Fe on Zr's site in monoclinic ZrO2 (space group P21/c) (charge +1, spin 5/2, about C1 symmetry, nucleus: Zr with 7 O at 2.04 to 2.29 Å, 3.15 Å from the atom with the most spin) was studied in r2SCAN on HSE06 geometries (remark: not checked against measurements), where its quadrupole coupling eQVzz/h of ⁹¹Zr equals -22.4 MHz. The F–H complex (F_{O}–H_{i}) in ZrHfO4 (space group #7) (polar orthorhombic phase, Hf and Zr in alternate (001) planes, charge +1, spin 1/2, on the O site with 1 Hf and 2 Zr at a mean 2.11 Å, about C1 symmetry, nucleus: Zr with 6 O at 2.10 to 2.40 Å and 1 F at 2.20 Å, with the most spin) was studied in r2SCAN on HSE06 geometries (remark: not checked against measurements; this charge is never the stable one), where its quadrupole coupling eQVzz/h of ⁹¹Zr equals 20.1 MHz.